Computed values

## amorphous In-Ga-Zn oxide (In:Ga:Zn = 10:1:1), O atom (of a hydroxyl; neighbours In at 2.07 Å (which has 6 O), In at 2.26 Å (6 O); H at 0.984 Å; 0.98 Å from the defect) at interstitial H (charge +1; as a hydroxyl; nearest metals Ga at 2.4 Å, In at 2.6 Å, In at 2.9 Å, In at 3.1 Å and In at 3.3 Å), 1 eV broadening, energy scale calibrated to ZnO's measured peak
r2SCAN with half a core hole results
remark: not checked against measurements; a learned potential made the glass; includes a lasting rearrangement of the glass
O K-edge absorption intensity at the top of peak 1 of 2 (as a cross section): 0.87 Mb
O K-edge absorption cross section at the 2nd of 2 peaks: 1.09 Mb

## GaN, Os_Ga, total magnetic moment 1 μB for q = +2 and 0 μB for q = +1
DD-r2SCAN results
remark: such values missed their lab check
full width at half maximum of the emission band at 0 K for electron capture at charge +2: 0.40 eV
emission FWHM at 0 K for hole capture in charge state +1: 0.39 eV

## P42/mnm SnO2 with [Cl_O] = 1.7×10²¹ cm⁻³ (3.12% of O sites), neutral dopants in a periodic supercell, undoped r2SCAN lattice parameters, C2v site symmetry, without SOC
TASK on r2SCAN geometries results
remark: not checked against measurements; another form is close in energy, and other methods may prefer it
EF − EC (undoped host with the same number of electrons in jellium): 1.505 eV

## the gas-phase dissociation SeH(vinyl) → SeH + C2H3
B2GP-PLYP-D3(BJ)//ωB97X-D3(BJ) results
remark: not checked against measurements
energy required to break the bond at T = 0 K: 3.07 eV

## gas-phase reaction AsMe2Ph → AsMe2 + Ph
CCSD(T)//PBE0-D3(BJ) results
remark: not checked against measurements
reaction enthalpy for bond cleavage at 298 K: 318.1 kJ/mol

## the aqueous cleavage of the Ge-Si bond of GeH(GeH3)(SiH3)-SiH3 (a cluster model of SiGe) by F⁻, 3 further explicit waters, etchant at 1 mol/L, direct path with no adduct
LC-ωPBE-D3(BJ)/SMD//B3LYP-D4 results
remark: this method missed its lab check
reactant-complex free energy at 25 °C, referenced to the free reactants: 34.9 kJ/mol
Gibbs energy of the first intermediate relative to the separated reactants (with the bond broken and a new group on the center, 25 °C): 187.8 kJ/mol
ΔG(IM2) relative to isolated reactants (bond cleaved, new group on central atom, T = 25 °C): 190.4 kJ/mol
Gibbs free energy change at 25 °C from the isolated reactants to the third transition state (transfer of hydrogen): 191.7 kJ/mol
free energy of the product complex with respect to the isolated reactants at 25 °C: 71.9 kJ/mol

## gaseous Zr(MeCp)2(OMe), name: methoxobis(methylcyclopentadienyl)zirconium
B2GP-PLYP-D3(BJ)//ωB97X-D3(BJ) results
remark: not checked against measurements
ionization energy without geometry relaxation: 5.40 eV
adiabatic ionization potential: 5.34 eV

## dried amorphous SiO2, with strained, exposed Si and 1.4 free OH per nm², C atom (in CF2; bonded to 2 F, and to O and Si of the surface) of reacted CF2 (inserted into a surface Si-O bond), coverage 0.69 per nm²
r2SCAN ΔSCF on r2SCAN+rVV10 geometries results
remark: not checked against measurements; one small patch, and a learned potential made the glass; the surface is metastable, as it has a lower form; other products may be lower
ΔBE(C 1s) vs. gas-phase CF2 (reference C bonded to 2 F): -1.71 eV
C 1s initial-state shift vs. C bound to 2 F in CF2(g): 0.77 eV
final-state relaxation contribution to the C 1s chemical shift from carbon bonded to 2 fluorine atoms in the free CF2 molecule: -2.48 eV

## 4H-SiC [P6_3mc], Be_Si, h configuration on the Si sublattice, M(q = -1) = 1 μ_B, M(q = -2) = 0 μ_B
DD-r2SCAN results
remark: the carrier changes its orbital on the way; from an extrapolated curve; such barriers missed their lab check, and real ones can be far lower
classical hole capture barrier at charge -2 from the configuration coordinate diagram: 0.37 eV

## a-In–Ga–Zn–O with cation ratio In:Ga:Zn = 2:1:1, O atom (neighbours In at 2.09 Å (which has 5 O), In at 2.11 Å (5 O), In at 2.19 Å (6 O); H at 2.28 Å; 2.28 Å from the defect) at an O vacancy holding two H (charge 0; as two H on metals; the missing O was bonded to 1 In, 1 Ga and 1 Zn; nearest metals Zn at 1.5 Å, Ga at 2.0 Å, In at 2.2 Å, Ga at 2.8 Å and Zn at 3.7 Å)
HSE06 ΔSCF on r2SCAN geometries results
remark: not checked against measurements; a learned potential made the glass
ΔEB(O 1s) with respect to the pristine-film O average: -0.50 eV

## wurtzite AlN carrying Be on the cation sublattice at 2.08% site occupancy and O on the anion sublattice at 2.08% site occupancy, zero stress, single Al47BeN47O SQS, lowest-energy unconstrained switching path found, 48 f.u. reversed
HSE06 on r2SCAN+rVV10 geometries results
calculated band gap Eg (at the transition state): 5.08 eV

## zinc-blende GaAs [F-43m], W on Ga's site, charge +1, 2 unpaired electrons
GGA-PBEsol results
isotropic on-site force constant of W: 17.6 eV/Å²

## Al in place of one Ti atom 4.2 Å below the TiN(100) surface
rev-vdW-DF2 results
height h of Al above the top atoms of the bare surface: -4.29 angstrom
deviation of the aluminum atom from the regular lattice position: 0.05 angstrom
Al–N NN distance: 2.03 angstrom
Bader net atomic charge Q(Al): 2.42 e
maximal displacement magnitude among host atoms: 0.08 angstrom

## hydroxylated α-Al2O3(0001) slab bearing 15.3 bridging OH per square nanometer of surface, band of the bend of OH bonded to two Al and Hf (the higher in wavenumber of 2 such; one mode per cell) at the reacting site after the step O-H* + HfI4 → O-HfI3* + HI, A_cell = 1.4 nm²
r2SCAN+rVV10 results
remark: not checked against measurements; the product may have lower forms
integrated IR absorption intensity per cell, polarised along the surface normal: 77 km/mol

## amorphous InGaZnO4 (cooled at 3 K/ps), O atom (bonded to 1 In, 2 Ga and 1 Zn; 2.74 Å from the defect) at an O vacancy (charge 0; the missing O was bonded to 1 In, 1 Ga and 2 Zn; nearest metals Ga at 1.6 Å, Zn at 1.9 Å, Zn at 2.5 Å, In at 2.5 Å and Ga at 3.5 Å)
r²SCAN results
remark: not checked against measurements; a learned potential made the glass; with the core hole its sign may differ
O 1s binding energy shift in the initial-state approximation, relative to the O mean in the pristine film: 0.25 eV
initial-state O 1s core-level binding energy shift relative to the same atom in the defect-free structure: -0.09 eV

## Al in place of one Mo atom 3.0 Å below the Mo(100) surface
BEEF-vdW on rescaled rev-vdW-DF2 geometries results
remark: the same calculation in rev-vdW-DF2 missed its lab check on pure metals
substitutional formation energy E_form (Al supplied by solid aluminum, Mo removed to solid molybdenum): -0.69 eV
E_seg (vs. equivalent site 4.6 Å deep, negative when this site is preferred): -0.54 eV

## one Kr atom on free-standing monolayer h-BN with a six-atom hole (one ring) whose 6 rim atoms each carry one H
rev-vdW-DF2 on r2SCAN+rVV10 geometries results
remark: r2SCAN+rVV10 missed its lab check on the few such cases measured; partly strain, at r2SCAN+rVV10's lattice constant
ΔETS for permeation (vs. free gas): 1.97 eV
permeation barrier height E(TS) − E(physisorbed): 2.09 eV

## zinc blende SiGe, V_Ge–V_Si, an ordered alloy, charge -2, spin 1, about Cs symmetry, nucleus: Si with 4 Ge at 2.40 to 2.42 Å, 8.06 Å from the atom with the most spin, mean of 2 alike
DD-PBE0 on HSE06 geometries results
∫(ρ↑ − ρ↓) dV over the atom's Voronoi cell: 0.017 electrons

## W (110), bare, tricarbonyl(trimethylenemethane)ruthenium adsorbed on a full inhibitor layer of ethanol (bound by EtOH → C2H5O* + ½ H2; 6.7 per nm²), less one molecule per cell,, surface cell area 1.48 nm², p = 10 Pa
transition-state theory on rev-vdW-DF2//r2SCAN+rVV10 results
remark: not checked against measurements; it binds more strongly between the inhibitors; the reference layer relaxed to a lower form; with estimated vibrations
log10 of the fractional coverage of physisorbed or chemisorbed intact molecules in equilibrium with the gas at 250 °C, not counting reactions: -12.2

## H interstitial near the amorphous Al2O3/amorphous InGa3Zn2O8 interface, amorphous InGa3Zn2O8 layer, 5.5 Å away from interface 2, bonded to 1 oxygen when the charge is +1 and to 2 gallium when it is -1
HSE results
remark: one site in one model
net spin polarization N↑ − N↓ in charge state 0: 1 Bohr magnetons
IAO partial charge on H (charge state 0): 0.08 e
largest local magnetic moment by Hirshfeld analysis, on H, charge state 0: 0.59 Bohr magnetons

## one Sn atom on free-standing graphene with a divacancy whose 4 rim atoms are replaced by N and O in turn, where it lands
r2SCAN+rVV10 results
remark: this method missed its lab check
distance from the sheet's mid-plane: 1.31 angstrom

## the reaction CH3* + O* → CH2* + OH* on Ir(111)
rev-vdW-DF2 results
remark: this method missed its lab check
Ea relative to separately adsorbed reactants: 1.38 eV

## gas-phase reaction CH3NCH2 → CH2N + CH3
rev-vdW-DF2//PBE0-D3(BJ) results
molar reaction enthalpy at 298 K: 307.0 kJ/mol

## elementary step CCHCHCHC* + * → CCHCHCC* + H* on Ru(10-15)
optB88-vdW//rev-vdW-DF2 results
remark: not checked against measurements
reaction energy at infinite separation of the adsorbed species: 0.21 eV